DFT results

At the r²SCAN level, LuSr2SbO6 (space group R-3) shows a 5d orbital population per Lu atom (occupied states) of 1.3, a centre of gravity of the occupied Lu 5d states with respect to the top of the valence band of -2.52 eV, a 4f orbital population per Lu atom (occupied states) of 14, a centre of gravity of the occupied Lu 4f states with respect to the top of the valence band of -1.32 eV, a 5s orbital population per Sb atom (occupied states) of 0.7 and a centre of gravity of the occupied Sb 5s states with respect to the top of the valence band of -7.43 eV. At the r²SCAN level, Li2MoO6Te (space group P21/c) shows a 2p orbital population per O atom (occupied states) of 4.9 and a centre of gravity of the occupied O 2p states with respect to the top of the valence band of -2.47 eV. At the r²SCAN level, CuPt3Sr2Sb4 (space group P-4m2) shows a 5p orbital population per Sb atom (occupied states) of 3.7 and an occupied Sb 5p band center relative to the Fermi level of -3.68 eV. At the r²SCAN level, CaSiO3 (space group Imma) shows a 3p orbital population per Si atom (occupied states) of 0.9, a centre of gravity of the occupied Si 3p states with respect to the top of the valence band of -6.43 eV, a 2p orbital population per O atom (occupied states) of 5.2 and a centre of gravity of the occupied O 2p states with respect to the top of the valence band of -3.24 eV. At the r²SCAN level, Pd5TeSe8 (space group Cm) shows a 4d orbital population per Pd atom (occupied states) of 8.9, an occupied Pd 4d band center relative to the Fermi level of -3.64 eV, a 5s orbital population per Te atom (occupied states) of 1.9, an occupied Te 5s band center relative to the Fermi level of -11.01 eV, a 5p orbital population per Te atom (occupied states) of 3.9 and an occupied Te 5p band center relative to the Fermi level of -2.53 eV. According to r²SCAN, Ti3CS3 (space group P21/m) has a 3d orbital population per Ti atom (occupied states) of 2.7, an occupied Ti 3d band center relative to the Fermi level of -3.22 eV, a 2p orbital population per C atom (occupied states) of 3.4, an occupied C 2p band center relative to the Fermi level of -3.65 eV, a 3p orbital population per S atom (occupied states) of 4.6 and an occupied S 3p band center relative to the Fermi level of -3.72 eV. According to r2SCAN+rVV10, C14H11O4Rb (space group C2/c) has a 2p orbital population per O atom (occupied states) of 4.7 and a centre of gravity of the occupied O 2p states with respect to the top of the valence band of -2.89 eV. At the r²SCAN level, Ca3RhN3 (space group P63/m) shows a 4d orbital population per Rh atom (occupied states) of 7.5, an occupied Rh 4d band center relative to the Fermi level of -3.87 eV, a 2p orbital population per N atom (occupied states) of 4.5 and an occupied N 2p band center relative to the Fermi level of -3.19 eV. At the r2SCAN+rVV10 level, Bi2ZnHg2Cs4 (space group C2/m) shows a 6s orbital population per Bi atom (occupied states) of 1.9, a centre of gravity of the occupied Bi 6s states with respect to the top of the valence band of -9.90 eV, a 6p orbital population per Bi atom (occupied states) of 4.6 and a centre of gravity of the occupied Bi 6p states with respect to the top of the valence band of -0.89 eV. At the r²SCAN level, Ca3Au4Sn4 (space group Immm) shows a 5d orbital population per Au atom (occupied states) of 9.7, an occupied Au 5d band center relative to the Fermi level of -5.18 eV, a 5s orbital population per Sn atom (occupied states) of 1.6, an occupied Sn 5s band center relative to the Fermi level of -7.52 eV, a 5p orbital population per Sn atom (occupied states) of 3.1 and an occupied Sn 5p band center relative to the Fermi level of -3.30 eV. According to r²SCAN, TiPd2Ge (space group I4/mmm) has a 4p orbital population per Ge atom (occupied states) of 3.1 and an occupied Ge 4p band center relative to the Fermi level of -3.83 eV. At the r2SCAN+rVV10 level, Cr2Na3SbTe6 (space group C2/m) shows a 3d orbital population per Cr atom (occupied states) of 4.8, a centre of gravity of the occupied Cr 3d states with respect to the top of the valence band of -2.37 eV, a 5s orbital population per Sb atom (occupied states) of 1.9, a centre of gravity of the occupied Sb 5s states with respect to the top of the valence band of -8.77 eV, a 5p orbital population per Sb atom (occupied states) of 2.6 and a 5s orbital population per Te atom (occupied states) of 1.8. At the r²SCAN level, NpGe3 (space group Pm-3m) shows a 4p orbital population per Ge atom (occupied states) of 2.3 and an occupied Ge 4p band center relative to the Fermi level of -3.25 eV. At the r²SCAN level, Ir2Ru3Ca2B4 (space group Fmmm) shows a 4d orbital population per Ru atom (occupied states) of 7.4, an occupied Ru 4d band center relative to the Fermi level of -2.53 eV, a 5d orbital population per Ir atom (occupied states) of 7.9, an occupied Ir 5d band center relative to the Fermi level of -3.20 eV, a 2p orbital population per B atom (occupied states) of 2.4 and an occupied B 2p band center relative to the Fermi level of -3.88 eV. At the r²SCAN level, Zn3AgPt4Sr2 (space group P-4m2) shows a 5d orbital population per Pt atom (occupied states) of 9.4, an occupied Pt 5d band center relative to the Fermi level of -2.75 eV, a 4d orbital population per Ag atom (occupied states) of 9.9, an occupied Ag 4d band center relative to the Fermi level of -4.65 eV, a 3d orbital population per Zn atom (occupied states) of 10 and an occupied Zn 3d band center relative to the Fermi level of -7.10 eV. According to r²SCAN, Ir4ScB (space group P6/mmm) has a 3d orbital population per Sc atom (occupied states) of 1.7, an occupied Sc 3d band center relative to the Fermi level of -2.46 eV, a 5d orbital population per Ir atom (occupied states) of 7.9, an occupied Ir 5d band center relative to the Fermi level of -3.40 eV, a 2p orbital population per B atom (occupied states) of 2.6 and an occupied B 2p band center relative to the Fermi level of -5.43 eV. At the r²SCAN level, Bi4Rh7S4 (space group C2/m) shows a 3p orbital population per S atom (occupied states) of 4.4 and an occupied S 3p band center relative to the Fermi level of -4.80 eV. According to r²SCAN, GaCuPdSr (space group R3m) has a 4d orbital population per Pd atom (occupied states) of 9.4, an occupied Pd 4d band center relative to the Fermi level of -3.33 eV, a 3d orbital population per Cu atom (occupied states) of 9.8, an occupied Cu 3d band center relative to the Fermi level of -3.08 eV, a 4s orbital population per Ga atom (occupied states) of 1.4 and an occupied Ga 4s band center relative to the Fermi level of -6.73 eV. According to r2SCAN+U, AgCu2SiF8 (space group P-1) has a 4d orbital population per Ag atom (occupied states) of 9.9, a centre of gravity of the occupied Ag 4d states with respect to the top of the valence band of -2.37 eV, a 3d orbital population per Cu atom (occupied states) of 9.5, a centre of gravity of the occupied Cu 3d states with respect to the top of the valence band of -2.92 eV, a 3p orbital population per Si atom (occupied states) of 0.6 and a centre of gravity of the occupied Si 3p states with respect to the top of the valence band of -8.50 eV. At the r2SCAN+rVV10 level, C5H5NICl (space group P-1) shows a 5p orbital population per I atom (occupied states) of 5.7, a centre of gravity of the occupied I 5p states with respect to the top of the valence band of -0.43 eV, a 3p orbital population per Cl atom (occupied states) of 5.0 and a centre of gravity of the occupied Cl 3p states with respect to the top of the valence band of -4.07 eV. According to r²SCAN, Ga6ZrSc2 (space group P6/mmm) has a 3d orbital population per Sc atom (occupied states) of 2.0, an occupied Sc 3d band center relative to the Fermi level of -2.03 eV, a 4d orbital population per Zr atom (occupied states) of 3.2, an occupied Zr 4d band center relative to the Fermi level of -2.37 eV, a 4s orbital population per Ga atom (occupied states) of 1.0 and an occupied Ga 4s band center relative to the Fermi level of -7.79 eV. At the r²SCAN level, RhCa3 (space group Pnma) shows a 4d orbital population per Rh atom (occupied states) of 9.1 and an occupied Rh 4d band center relative to the Fermi level of -1.80 eV. According to r²SCAN, Ag2Pd15Y2 (space group R-3m) has a 4d orbital population per Y atom (occupied states) of 1.7, an occupied Y 4d band center relative to the Fermi level of -2.63 eV, a 4d orbital population per Pd atom (occupied states) of 9.3, an occupied Pd 4d band center relative to the Fermi level of -2.61 eV, a 4d orbital population per Ag atom (occupied states) of 9.8 and an occupied Ag 4d band center relative to the Fermi level of -4.35 eV. At the r²SCAN level, Nb6BiTe8 (space group P-3) shows a 5s orbital population per Te atom (occupied states) of 1.7, an occupied Te 5s band center relative to the Fermi level of -11.96 eV, a 5p orbital population per Te atom (occupied states) of 4.2 and an occupied Te 5p band center relative to the Fermi level of -3.71 eV.